crystal, space group, method, offset of the lowest direct gap above the band gap computed with DD-r²SCANH [eV]
Lu2B4O8(C2O4), No. 2, DD-r²SCANH with spin-orbit coupling, 0.00
RaLuCuSe3, No. 63, DD-r²SCANH with spin-orbit coupling, 0.27
Na3AgBi2O6, No. 5, DD-r²SCANH with spin-orbit coupling, 0.13
Tl2HfO3, No. 63, DD-r²SCANH with spin-orbit coupling, 0.49
Cs2PoO3, No. 173, DD-r²SCANH with spin-orbit coupling, 0.02
Y(OH)2F, No. 11, DD-r²SCANH with spin-orbit coupling, 0.00
RbNaGeF6, No. 216, DD-r²SCANH with spin-orbit coupling, 0.00
Li2CdSiS4, No. 82, DD-r²SCANH with spin-orbit coupling, 0.12